Task: estimate the HSE06 result for VCoSb [F-43m] (spins up-up-down-down) (remark: doubtful).
Answer: energy relative to the parallel start 82.75 meV per V atom